Crystal & Symmetry & Theory & Result \\
\hline
C$_{10}$H$_{17}$N$_5$O$_5$ & P2$_1$, monoclinic & r²SCAN+rVV10 & Bader volume averaged over C sites 7.5 Å³; Bader volume averaged over H sites 4.4 Å³; Bader volume averaged over O sites 18.2 Å³; Bader volume averaged over N sites 13.9 Å³ \\
Y$_3$Ru$_2$Si$_3$ & Cmcm, orthorhombic & DFT (r2SCAN) & reflectance at a wavelength of 450 nm 41 %; reflectance at a wavelength of 550 nm 42 %; reflectance at a wavelength of 633 nm 43 %; reflectance at a wavelength of 650 nm 43 % \\
CoNi$_2$Ga$_4$ & I4/mmm, tetragonal & DFT (r2SCAN) & Bader volume averaged over Co sites 12.4 Å³; Bader volume averaged over Ni sites 12.8 Å³; Bader volume averaged over Ga sites 13.6 Å³ \\
ScMgNiGa & F-43m, cubic & DFT (r2SCAN) & ε$_2$^inter(0.5 eV) 60; ε$_2$^inter(0.75 eV) 52; ε$_2$^inter(1 eV) 30; ε$_2$^inter(1.25 eV) 15; ε$_2$^inter(1.5 eV) 10; ε$_2$^inter(2 eV) 8.1 \\
CsRbGa$_2$Cl$_8$ & R-3, rhombohedral & r²SCAN+rVV10 & volume 31.0 Å3/atom \\
Sc$_2$NbCo$_5$B$_2$ & P4/mbm, tetragonal & DFT (r2SCAN) & plasma energy 2.65 eV; Fermi velocity v$_F$ (rms) 3.06 ×10⁵ m/s; ρ$_{0λ}$ product 24.6 ×10⁻¹⁶ Ω m²; ω$_p$,min 1.92 eV; maximum plasma frequency 3.71 eV; figure of merit ρλ along the optimal transport axis 15.1 ×10⁻¹⁶ Ω m² \\
RbSO3F & Pnma & DFT (r2SCAN) & Rb 4p electron count per atom (filled states) 6.0; DOS-weighted average of E − E$_{VBM}$ over occupied Rb 4p states -7.84 eV; S 3p electron count per atom (filled states) 1.3; DOS-weighted average of E − E$_{VBM}$ over occupied S 3p states -5.86 eV; O 2p electron count per atom (filled states) 4.9; DOS-weighted average of E − E$_{VBM}$ over occupied O 2p states -2.49 eV \\
Mg3Ir2Ga & Fd-3m & DFT (r2SCAN) & λ at the reflectance dip 500 nm; reflectance at the dip 49 % \\
MgMnB4 & Pbam & DFT (r2SCAN) & worst-axis ρ$_{0λ}$ 153 ×10⁻¹⁶ Ω m² \\
LaTc$_2$Al$_2$B & P4/mmm, tetragonal & DFT (r2SCAN) & Re ε$_r$ at 633 nm wavelength -3.4; absorptive part ε$_2$ of the complex permittivity for 633 nm light 14 \\
SrMg$_2$ & Fd-3m, cubic & DFT (r2SCAN) & ε$_2$^inter(3 eV) 7.2; ε$_2$^inter(5 eV) 2.0 \\
Ba$_2$PdAg & P4/mmm, tetragonal & DFT (r2SCAN) & plasma energy 4.02 eV; Fermi velocity v$_F$ (rms) 5.90 ×10⁵ m/s; ρ$_{0λ}$ product 19.5 ×10⁻¹⁶ Ω m²; ω$_p$,min 3.86 eV; maximum plasma frequency 4.09 eV; figure of merit ρλ along the optimal transport axis 18.4 ×10⁻¹⁶ Ω m² \\
NbRhPdPt & I-4m2 & DFT (r2SCAN) & reflectance at a wavelength of 450 nm 60 %; reflectance at a wavelength of 550 nm 55 %; reflectance at a wavelength of 633 nm 54 %; reflectance at a wavelength of 650 nm 53 % \\
CaLa$_2$InO & P4/mmm, tetragonal & r²SCAN+rVV10 & free-carrier plasma energy without interband screening 2.99 eV; lowest unscreened intraband plasma energy over electric-field directions 2.43 eV; energy of the lowest plasmon mode 3.98 eV; transparency bandwidth above the plasmon resonance 0.00 eV; localised surface plasmon Q factor (−ε$_1$/ε$_2$) for 633 nm light 0.08; solar absorptivity of the opaque material 47 % \\
C$_2$H$_6$MgO$_6$ (magnesium formate dihydrate) & Pbca, orthorhombic & r²SCAN+rVV10 & H 1s electron count per atom (filled states) 0.5; DOS-weighted average of E − E$_{VBM}$ over occupied H 1s states -5.81 eV; C 2p electron count per atom (filled states) 1.9; DOS-weighted average of E − E$_{VBM}$ over occupied C 2p states -5.47 eV; O 2p electron count per atom (filled states) 4.9; DOS-weighted average of E − E$_{VBM}$ over occupied O 2p states -2.94 eV \\
BaLaIn & P4/nmm, tetragonal & DFT (r2SCAN) & La–In nearest-neighbor distance 3.33 Å; Ba–In nearest-neighbor distance 3.51 Å \\
Rb$_2$Te$_5$ & C2/m, monoclinic & r²SCAN+rVV10 & E$_{form}$ -0.64 eV per atom \\
C$_{13}$H$_8$Cl$_2$O & C2/c, monoclinic & r²SCAN+rVV10 shifted to the HSE06 gap & n(0) 1.86; electronic dielectric constant 3.47; 589 nm refractive index 1.93; birefringence in the long-wavelength limit 0.459; birefringence value (Δn) at λ = 589 nm 0.538; Abbe number (ν$_d$) 16 \\
Rb$_2$TlGeBr$_5$ & Cmc2$_1$, orthorhombic & r²SCAN+rVV10 & energy above hull (E$_{hull}$) 36 meV per atom; E$_{coh}$ 3.00 eV per atom; calculated density 4.61 g cm⁻³; energy of formation including the spin-orbit interaction -1.262 eV per atom \\
K2BaZn2O4 & C2/m & DFT (r2SCAN) & ⟨q$_{Bader}$⟩(K) 0.82 e; ⟨q$_{Bader}$⟩(Ba) 1.51 e; ⟨q$_{Bader}$⟩(Zn) 1.15 e; ⟨q$_{Bader}$⟩(O) -1.36 e \\
AgGeTaO$_5$ & C2/c, monoclinic & DFT (r2SCAN) & ⟨q$_{Bader}$⟩(Ag) 0.73 e; ⟨q$_{Bader}$⟩(Ge) 2.51 e; ⟨q$_{Bader}$⟩(Ta) 3.11 e; ⟨q$_{Bader}$⟩(O) -1.27 e \\
ScMg$_{14}$Zn & P4/mmm, tetragonal & DFT (r2SCAN) & Sc 3d partial density of states at the Fermi level per eV per Sc atom 1.29; Zn 3d partial density of states at the Fermi level per eV per Zn atom 0.004 \\
ordered Sr$_{0.25}$Ca$_{0.75}$Se & P4/mmm, tetragonal & r²SCAN+rVV10 & K$_0$ 52 GPa \\
Rb$_5$PaSe$_5$ & C2/m, monoclinic & r²SCAN + spin-orbit coupling & valence-band spin-splitting energy 0.00 meV; valence-band spin-splitting constant 0.00 eV Å; spin-orbit-induced spin splitting in the conduction band 0.00 meV; spin-splitting coefficient α$_{CB}$ 0.00 eV Å \\